DFT results

r2SCAN+D3(BJ) predicts that a neutral oxygen interstitial defect in HfTi$_{2}$SnS$_{8}$ (P2/m) (24-atom cell) has a largest shift of a host atom of 0.920 Å. DFT-r2SCAN gives a neutral vacancy on the oxygen sublattice (site 2 of 3) in Li$_{2}$MnTeO$_{6}$ (C2) (30-atom cell) (remark: doubtful: a reported test of magnetic order or of stability may not show what is said of it) a largest shift of a host atom of 1.546 Å. DFT-r2SCAN gives a neutral vacancy on the cesium sublattice (next to 1 H) in Cs$_{4}$TeHI (I4mm) (35-atom cell) a largest shift of a host atom of 0.820 Å. DFT-r2SCAN gives a neutral Be interstitial in SrBeSbH (P3m1) (72-atom cell) a largest shift of a host atom of 0.567 Å. DFT-r2SCAN predicts that a neutral boron interstitial defect in SrAu$_{3}$In$_{3}$ (Pmmn) (28-atom cell) has a largest shift of a host atom of 0.547 Å. DFT-r2SCAN gives a neutral hafnium interstitial in TlCuHfSe$_{3}$ (Cmcm) (36-atom cell) a largest shift of a host atom of 1.208 Å. DFT-r2SCAN gives a neutral Cl vacancy (site 2 of 2) in orthorhombic CsPbCl3 (Pnma) (40-atom cell) a largest shift of a host atom of 0.326 Å. DFT-r2SCAN predicts that a neutral O interstitial in NiCu3 (P4/mmm) (32-atom cell) has a largest shift of a host atom of 0.174 Å. DFT-r2SCAN gives a neutral zirconium interstitial in vacancy-ordered double perovskite cesium zirconium chloride (36-atom cell) a largest shift of a host atom of 0.098 Å. DFT-r2SCAN gives a neutral hydrogen interstitial defect in Ga$_{9}$NAs$_{8}$ (P31m) (36-atom cell) a largest shift of a host atom of 0.623 Å. DFT-HSE06 gives a neutral Se interstitial in SrYAgSe3 (C2/m) (36-atom cell) a largest shift of a host atom of 1.154 Å. DFT-r2SCAN predicts that a neutral oxygen interstitial defect in Hf$_{4}$CuSi (P4/mcc) (24-atom cell) has a largest shift of a host atom of 0.175 Å. DFT-PBEsol gives a neutral copper interstitial defect in RbYTl$_{2}$Cl$_{6}$ (R3) (30-atom cell) a largest shift of a host atom of 1.562 Å. DFT-r2SCAN gives a neutral silver interstitial in Ag$_{14}$GaSn (Amm2) (32-atom cell) a largest shift of a host atom of 2.123 Å. r2SCAN+D3(BJ) predicts that a neutral fluorine interstitial defect in ordered InSe$_{0.875}$S$_{0.125}$ (P3m1) (48-atom cell) has a largest shift of a host atom of 0.107 Å. DFT-r2SCAN predicts that a neutral carbon interstitial defect in NbMo$_{8}$ (I4/mmm) (27-atom cell) has a largest shift of a host atom of 0.324 Å. DFT-r2SCAN predicts that a neutral hydrogen interstitial defect in MoRuIrO$_{6}$ (P3m1) (36-atom cell) has a largest shift of a host atom of 0.489 Å. DFT-r2SCAN gives a neutral hydrogen interstitial defect in tavorite-type LiCoSO$_{4}$F (32-atom cell) a largest shift of a host atom of 0.920 Å. DFT-r2SCAN predicts that a neutral phosphorus interstitial in In$_{7}$GaP$_{4}$As$_{4}$ (Pmm2) (32-atom cell) has a largest shift of a host atom of 0.987 Å. DFT-r2SCAN predicts that a neutral germanium interstitial in zirconium monogermanide (Cmcm) (24-atom cell) has a largest shift of a host atom of 0.493 Å. DFT-PBEsol predicts that a neutral vacancy on the silicon sublattice (9-fold site) in Ce$_{5}$Si$_{3}$ (I4/mcm) (32-atom cell) has a largest shift of a host atom of 0.153 Å. DFT-PBEsol gives a neutral hydrogen interstitial defect in Ca$_{3}$Mg$_{7}$Zn$_{2}$ (C2/m) (36-atom cell) a largest shift of a host atom of 0.449 Å. DFT-r2SCAN gives a neutral germanium interstitial in La$_{2}$Au$_{3}$Al$_{4}$Ge (P-4m2) (30-atom cell) a largest shift of a host atom of 2.381 Å. DFT-r2SCAN gives a neutral F interstitial in Rb2MgCdF6 (Fm-3m) (30-atom cell) a largest shift of a host atom of 0.807 Å.